Crystal & Symmetry & System & Functional & Remark & Result \\
\hline
amorphous Al$_{2}$O$_{3}$ with 7.2 F atoms/nm² & - & surface F atom (bonded to Al, and to Si of the adsorbate; 0.1 Å below the adsorbate-free surface's top heavy atom) beside reacted SiF4 (split into F3Si (on Al, F and O) and F (on Al)), surface coverage 0.90 nm⁻² & r2SCAN on r2SCAN+rVV10 geometries & one small patch, and a learned potential made the glass; the surface is metastable, as it has a lower form; other products may be lower & Bader charge on F in the ground state -0.85 e; Bader charge of F with the core hole (hole charge included) -0.03 e \\
gas-phase reaction AlMe2(SiH3) → AlMe(SiH3) + Me & - & - & a collision-limit estimate on ωB97M-V//PBE0-D3(BJ) & not checked against measurements & log10 of an upper bound on the high-pressure rate constant in s⁻¹ at 200 °C -20.3; log10 of an upper bound on the high-pressure rate constant in s⁻¹ at 300 °C -13.6; log10 of an upper bound on the high-pressure rate constant in s⁻¹ at 400 °C -8.9 \\
α-quartz silica & #154 & C$_{O}$-Cu$_{i}$ pair, charge +1, spin 1, about C1 symmetry, nucleus: Si with 3 O at 1.60 to 1.68 Å and 1 C at 1.79 Å, 1.79 Å from the atom with the most spin & HSE06 hybrid DFT & the ground state is unsure; the isotropic part lacks core polarization & ²⁹Si HFC A$_{xx}$ (principal value of smallest magnitude) 22.4 MHz; ²⁹Si principal hyperfine coupling constant (intermediate in magnitude) 24.9 MHz; silicon-29 hyperfine interaction along the principal axis of strongest coupling 26.6 MHz \\
amorphous Si2N2O with 1.7 NH2, 3.4 OH and 3.4 NH per nm² & - & reaction O-H* + HfCp(NMe2)3 → O-Hf(C5H5)(NMe2)2* + HNMe2 (HfCp(NMe2)3 = (cyclopentadienyl)tris(dimethylamido)hafnium), 1.18 nm² cell & r2SCAN+rVV10 & one patch of a glass that a learned potential made; the slab has a lower form & q$_{B}$(reacting O, TS) from Bader charge analysis -1.55 e; q$_{B}$(reacting H, TS) from Bader charge analysis 0.56 e; q$_{B}$(reacting Hf, TS) from Bader charge analysis 2.35 e; q$_{B}$(reacting N, TS) from Bader charge analysis -1.24 e \\
TiO$_{2}$ (anatase, 16 f.u.) with 2 of the Ti sites occupied by Gd and 1 of the O sites vacant & - & lowest-energy configuration found, zero stress, space group P1 & DD-PBE0 on r2SCAN+rVV10 geometries & not checked against measurements; the anatase cell is probably only metastable; 4f levels left out & computed energy gap 3.8 eV \\
A-lanthanum oxide & - & F$_{O}$-Si$_{La}$ pair, most stable configuration of each charge state & r2SCAN meta-GGA & not checked against measurements & relaxation volume in charge state +2 with the Fermi level at the valence band maximum -0.7 Å3; charge-state +2 relaxation volume, Fermi level pinned to the conduction band edge -0.1 Å3; strain derivative of the defect formation energy, dE_f/dε, for biaxial tension in the (001) plane, q = +2, E$_{F}$ at the VBM 295 meV/%; strain sensitivity of the defect formation energy under [100] uniaxial tensile stress, signed minimum over orientations (q = +2, Fermi level at VBM) 22 meV/%; strain coefficient of the formation energy (tension positive) for uniaxial loading along [100] with free lateral relaxation, most positive over orientations, charge +2, Fermi level at E$_{V}$ 74 meV/% \\
diamond cubic silicon & #227 & Pd$_{Si}$-H$_{i}$ pair, charge 0, spin 1/2, about C1 symmetry, nucleus: Si with 4 Si at 2.35 to 2.37 Å, 5.89 Å from the atom with the most spin & r2SCAN on HSE06 geometries & - & ∫(ρ↑ − ρ↓) dV over the atom's Voronoi cell 0.027 electrons \\
amorphous Ga2O3 & - & Ga atom (with a share of the trapped electrons; neighbours O at 1.87, 1.90 and 1.94 Å; nearest metal Ga at 2.39 Å; 4.55 Å from the defect) at interstitial H (charge -1; as a hydroxyl; nearest metals Ga at 2.5 Å, Ga at 2.5 Å, Ga at 2.8 Å, Ga at 3.0 Å and Ga at 3.0 Å) & LAK on r2SCAN geometries & such values missed their lab check; a learned potential made the glass; metals trap two of the electrons, and in HSE06 such forms are almost never as stable as charge +1; includes a lasting rearrangement of the glass & C_Q (e²qQ/h) of ⁷¹Ga 16.4 MHz; quadrupole asymmetry parameter η 0.54 \\
wurtzite gallium nitride & #186 & V$_{Ga}$ center, charge -1, spin 1, about Cs symmetry, nucleus: Ga with 4 N at 1.92 to 1.95 Å, 1.93 Å from the atom with the most spin, mean of 2 alike & r2SCAN on HSE06 geometries & the isotropic part lacks core polarization; in a test radical the isotropic part was over 25% off the all-electron value & isotropic hf interaction constant a of ⁶⁹Ga -49.7 MHz; ⁶⁹Ga anisotropic hyperfine parameter b (A∥ = a + 2b) 1.54 MHz \\
intact Ge–Ge bond close to the GeO$_{2}$/Ge(001) interface & - & 1.1 Å into the Ge from interface 1, total charge 0, reaction: Ge-Ge + HF → Ge-F + H-Ge & r2SCAN + harmonic transition-state theory & one path at one site in one model; more than one step, with one saddle converged; only H's modes are counted; no tunnelling; not checked against measurements & hydrogen-to-deuterium isotope effect on the forward reaction rate at 125 °C 4.2; hydrogen-to-deuterium isotope effect on the forward reaction rate at 400 °C 2.5; reverse H/D kinetic isotope effect at 125 °C 2.0; reverse H/D kinetic isotope effect at 400 °C 1.6 \\
gas-phase GaF$_{3}$ + AlH(CH$_{3}$)$_{2}$ ligand-exchange product complex before dissociation into GaHF$_{2}$ and Al(CH$_{3}$)$_{2}$F & - & calculated as a singlet & ωB97X-D3(BJ) & - & Al–F distance (bond formed in the reaction) 1.84 angstrom; Mayer bond order for the aluminum–fluorine bond established in the course of the reaction 0.56 \\
aqueous cleavage of the Ge-O bond of GeH2(GeH3)-OH (a cluster model of germanium) by HF2⁻ & - & 3 extra explicit H2O, [etchant] = 1 M, associative pathway & ωB97M-V/SMD//B3LYP-D4 & this method missed its lab check; rough, as its top isn't a saddle & gas-phase electronic energy term in the Gibbs free energy barrier ΔG‡ at 25 °C -3.3 kJ/mol; continuum solvation component of the Gibbs free energy barrier at 25 °C 5.7 kJ/mol; ZPE contribution to ΔG‡ at 25 °C 4.9 kJ/mol; thermal enthalpy contribution to the Gibbs free energy of activation at 25 °C 2.5 kJ/mol; entropic barrier −TΔS‡ at 25 °C 45.0 kJ/mol \\
gaseous PdI & - & name: palladium monoiodide & ωB97M-V//ωB97X-D3(BJ) & a ground state's spin is unsure & energy change on structural relaxation of the cation after vertical ionization 0.00 eV \\
perovskite polymorph of CaHfO$_{3}$ & - & (001)-oriented film under +2% biaxial strain, space group P21/m & GGA-PBEsol & not checked against measurements & lowest Γ-point optical phonon frequency (20-atom cell, no LO-TO splitting) 73 cm-1; highest optic-mode wavenumber at the Brillouin-zone centre (cell of 20 atoms, LO–TO splitting omitted) 774 cm-1 \\
ZnEt2 adsorbed on Si0.5Ge0.5(100), with OH on each dimer's Si and H on its Ge, on alternate sides of the row & - & associative (non-dissociative) adsorption at 0.82 nm⁻² & HSE06-D3//r2SCAN+rVV10 & not checked against measurements; one random arrangement of the alloy; at best metastable, as a reacted form is lower in r2SCAN+rVV10 & adsorption energy, defined as E(adsorbate/surface) − E(surface) − E(free adsorbate) -0.87 eV \\
freestanding (100)-oriented nonpolar Pbcn Hf$_{0.5}$Zr$_{0.5}$O$_{2}$ thin film with a thickness of 6 cation layers & - & Miller indices referred to a 4.9 × 5.7 × 5.2 Å cell, alternating Hf and Zr planes, under -3% biaxial strain, clean surfaces & one-shot HSE06 on r2SCAN+rVV10 orbitals and geometries & not checked against measurements & relative energy of the identically strained bulk counterpart (unstrained monoclinic P21/c bulk taken as zero) 130.5 meV per cation \\